| compound | case | functional | remark | energy of the heaped or upright form less the flat-lying form [eV] |
|---|---|---|---|---|
| supported Ag_3 cluster on bare TiN(100) | non-reacted adsorption configuration | DFT (PBEsol) | the same calculation in r2SCAN+rVV10 missed its lab check | 0.41 |
| 3-atom Au cluster on CH3-covered Si(111) with full coverage of one CH3 on each top-layer Si atom | non-reacted adsorption configuration | rev-vdW-DF2 | the same calculation in r2SCAN+rVV10 missed its lab check; may include a change of the surface itself | 0.24 |
| Au_5 cluster on low-cristobalite SiO2(101) with 4.9 single silanol groups per square nanometre | non-reacted adsorption configuration | r2SCAN+rVV10 | this method missed its lab check | -0.10 |
| cluster of 4 Pt atoms on the bare (0001) surface of α-Al2O3 | non-reacted adsorption configuration | HSE06+D3(BJ)//r2SCAN+rVV10 | the same calculation in r2SCAN+rVV10 missed its lab check; the flat form isn't level | 0.49 |